Compound; Space group; Case; experiment; Theory; Remark; Result
Ca₄Fe; Pm-3m; -; -; DFT-LDA; -; "DOS near E_F (about ±0.2 eV) 1.199 states/eV per atom; spin polarisation near the Fermi level -41.01 %; maximum spin magnetic moment on a single atom 2.218 μ_B"
CaSi₂; P6/mmm; using the BaSi₂ cell parameters; -; PBEsol+U; -; DOS near E_F (about ±0.2 eV) 0.544 states/eV per atom
La2Rh2AlSi; P4mm; on the lattice of La2Co2AlSi; -; AM05; -; DOS near E_F (about ±0.2 eV) 0.436 states/eV per atom
MgTiPdIn; F-43m; on the lattice of MgScPdIn; -; rSCAN; -; "DOS near E_F (about ±0.2 eV) 0.551 states/eV per atom; average Fermi velocity 3.850 10⁵ m/s"
ordered In₀.₅Al₀.₅Zn; P4/mmm; using the InAlSn₂ cell parameters; -; BEEF-vdW; -; "DOS near E_F (about ±0.2 eV) 0.480 states/eV per atom; average Fermi velocity 9.588 10⁵ m/s"
CrRh₂; Immm; -; -; DFT (PBEsol); "not the ground state; doubtful"; "DOS near E_F (about ±0.2 eV) 1.260 states/eV per atom; average Fermi velocity 3.317 10⁵ m/s; modulus of rigidity (Hill average) 138.6 GPa; Hill-averaged Young's modulus 358.7 GPa; Poisson's ratio ν_H in the Hill approximation 0.294; isotropic aggregate V_P 6.534 km/s"
CSi₃; P-6m2; (0001) in-plane biaxial strain of +1.5%; -; DFT (PBEsol); -; "DOS near E_F (about ±0.2 eV) 0.184 states/eV per atom; strain energy per atom 2.460 meV atom⁻¹; mean in-plane normal stress in the tension-positive convention 1.938 GPa"
AuSn₂Sb; R3m; -; -; BEEF-vdW; -; "DOS near E_F (about ±0.2 eV) 0.510 states/eV per atom; average Fermi velocity 8.238 10⁵ m/s"
SrAgZn₂Si₂; P-3m1; -; -; BEEF-vdW; -; DOS near E_F (about ±0.2 eV) 0.459 states/eV per atom
ZrWIr₆; P-6m2; using the TaWIr₆ cell parameters; -; HISS+SOC; -; DOS near E_F (about ±0.2 eV) 0.259 states/eV per atom
TiFeCoSi; F-43m; -; -; DFT-LDA; -; "DOS near E_F (about ±0.2 eV) 0.664 states/eV per atom; average Fermi velocity 1.886 10⁵ m/s"
LaZn3In; I4mm; -; -; DFT (PBEsol); -; "DOS near E_F (about ±0.2 eV) 0.421 states/eV per atom; modulus of rigidity (Hill average) 31.46 GPa; Hill-averaged Young's modulus 82.66 GPa; second-order elastic constant C11 132.2 GPa; second-order elastic constant C12 31.02 GPa; second-order elastic constant C13 60.32 GPa"
HfSn₂Te₆; P-3m1; -; -; r2SCAN+rVV10; -; DOS near E_F (about ±0.2 eV) 0.259 states/eV per atom
RhAl3; Cmcm; -; -; DFT-LDA; -; DOS near E_F (about ±0.2 eV) 0.359 states/eV per atom
Ba₂Rh₂Al; R-3m; -; -; r2SCAN+SOC; -; DOS near E_F (about ±0.2 eV) 0.655 states/eV per atom
Sc₂S; P4/nmm; -; -; WC; -; DOS near E_F (about ±0.2 eV) 0.810 states/eV per atom
Ba2HgAuAs2; P-6m2; -; -; DFT-LDA; -; DOS near E_F (about ±0.2 eV) 0.673 states/eV per atom
CaSi₂Al₂; P4/nmm; -; -; r2SCAN+SOC; -; DOS near E_F (about ±0.2 eV) 0.339 states/eV per atom
WTaTiC₃; P-6; -; -; rev-vdW-DF2; -; "DOS near E_F (about ±0.2 eV) 0.932 states/eV per atom; modulus of rigidity (Hill average) 133.6 GPa; Hill-averaged Young's modulus 346.9 GPa; second-order elastic constant C11 475.6 GPa; second-order elastic constant C12 186.6 GPa; second-order elastic constant C13 135.9 GPa"
VFeCoGa; F-43m; -; -; PBEsol+SOC; -; "DOS near E_F (about ±0.2 eV) 0.819 states/eV per atom; maximum spin magnetic moment on a single atom 0.559 μ_B; maximum on-site orbital magnetic moment (absolute value) 0.007 μ_B"
MnS₂; R-3m; (0001) in-plane biaxial strain of +2.4%; unstrained MnS2 (pyrite, Pa-3): ordered moment = 5 μB (for Mn); rVV10; -; "DOS near E_F (about ±0.2 eV) 0.233 states/eV per atom; average Fermi velocity 1.936 10⁵ m/s; spin polarisation near the Fermi level -56.72 %; maximum spin magnetic moment on a single atom 2.916 μ_B; strain energy per atom 7.820 meV atom⁻¹; mean in-plane normal stress in the tension-positive convention 2.735 GPa"
YGaGe2; P4/mmm; -; -; r2SCAN+rVV10; -; DOS near E_F (about ±0.2 eV) 0.343 states/eV per atom
WC; Cmcm; on the lattice of WB; -; mBEEF; -; "DOS near E_F (about ±0.2 eV) 0.413 states/eV per atom; average Fermi velocity 6.486 10⁵ m/s"
Zr4BN3; Pm-3m; -; -; r2SCAN meta-GGA; -; DOS near E_F (about ±0.2 eV) 0.300 states/eV per atom